First-principles data

## ordered Hg0.25Zn0.75Se0.5Te0.5 (P3m1, No. 156), (0001) in-plane biaxial strain of +3%
HSE06+D3(BJ) results
calculated band-gap energy: 0.5 eV